Simulation summary

| crystal | system | theory | remark | binding energy E_b of the carbon 1s level with respect to the vacuum level of the surface without adsorbates (calibrated to one measured line) [eV] |
|---|---|---|---|---|
| clean β-Si₃N₄(0001) surface | C atom (bonded to H and 2 C; C-C 1.36 to 1.42 Å; one of 2 alike) of intact adsorbed HfCp(NMe2)3, at a coverage of 0.67/nm² | HSE06 ΔSCF on r2SCAN+rVV10 geometries | its lab check passed, but had no case like this; the surface is metastable, as it has a lower form; partly dissociated, with a bond stretched by over 18%; at best metastable, as a reacted form is lower | 289.96 |